amorphous InGaZnO₄ with a low mass density of 5.53 g cm⁻³, O atom (bonded to 2 In and 2 Zn; 3.28 Å from the defect) at an O vacancy holding one H (charge -1; as H on metal; the missing O was bonded to 3 In and 1 Ga; nearest metals Zn at 1.4 Å, In at 1.8 Å, In at 2.3 Å, Ga at 3.0 Å and Ga at 3.5 Å) by r²SCAN (remark: such values missed their lab check; a learned potential made the glass; metals trap two of the electrons, and in HSE06 such forms are almost never as stable as charge +1; includes a lasting rearrangement of the glass) → quadrupole coupling C_Q of ¹⁷O 2.73 MHz, field-gradient asymmetry η 0.88